Calculated properties

Within MS-PBEl, Na2NiSnO4 in P2/m (spins parallel) is found to have a computed band gap E_g of 1.44 eV.